Simulation summary

ordered Hf₀.₅Ti₀.₅O₂ in I4̄m2, (100) face, film thickness 5.9 Å
functional: PBE+U
remark: doubtful: it includes the strain energy of another functional's geometry
surface energy: 0.91 J/m²